Computed values

Crystal & Functional & Remark & Activation energy along the proposed path, from separately adsorbed reactants [eV] \\
\hline
reaction of adsorbed Zn(C$_{2}$H$_{5}$)$_{2}$ with adsorbed MoF$_{5}$ to form adsorbed Zn(C$_{2}$H$_{5}$)$_{2}$F and MoF$_{4}$ on Mo(110) & RPBE//rev-vdW-DF2 & no saddle, as the path falls straight to the products & 0.35 \\